First-principles data

Formula & Case & Theory & Remark & Result \\
\hline
a-Si$_3$N$_4$ surface at coverages of 4.3 nm⁻² for NH$_2$ and 4.3 nm⁻² for NH & C atom (in CO2; bonded to 2 O, and to N of the surface) of reacted CO2 (turned into CH2NO2 (with NH2 from the slab, on Si)), surface coverage 0.86 nm⁻² & r²SCAN on r²SCAN+rVV10 geometries & one small patch, and a learned potential made the glass; the surface is metastable, as it has a lower form; other products may be lower & Bader charge of C (ground state) 2.17 e \\
Ru(0001) with one hcp-bound O atom per four top-layer Ru atoms (2×2 periodicity) & C atom (bonded to 2 C, and to 2 Ru of the surface; one of 2 alike) of intact adsorbed 3-hexyne, surface coverage 0.99 nm⁻² & r²SCAN on r²SCAN+rVV10 geometries & - & Bader charge of C (ground state) -0.26 e; Bader charge of C (with the core hole, counting its charge) -1.15 e; adsorbate's gain of Bader electrons with the core hole (which overstates the charge transfer) 1.00 \\
amorphous SiO2 with 4.1 Si-CH3 per nm² & C atom (in C7H6O; bonded to 3 C) of reacted benzaldehyde (turned into C8H9O (with CH3 from the slab, on Si)), coverage 0.69 per nm² & r²SCAN on r²SCAN+rVV10 geometries & one small patch, and a learned potential made the glass; other products may be lower & Bader charge of C (ground state) -0.08 e; Bader charge of C (with the core hole, counting its charge) -1.22 e; adsorbate's gain of Bader electrons with the core hole (which overstates the charge transfer) 0.18 \\
surface-hydroxylated (0001) α-Al$_2$O$_3$ (areal density of bridging OH = 15.3 nm⁻²) & C atom (in C2F3O2; bonded to 2 O and C) of the adsorbed product of the step OH* + CF3COOH → O2CCF3* + H2O, surface coverage 0.73 nm⁻² & r²SCAN on r²SCAN+rVV10 geometries & the product may have lower forms; less sure, as electrons probably drifted into a level that the hole pulls down & Bader charge of C (with the core hole, counting its charge) 0.59 e; adsorbate's gain of Bader electrons with the core hole (which overstates the charge transfer) 0.26 \\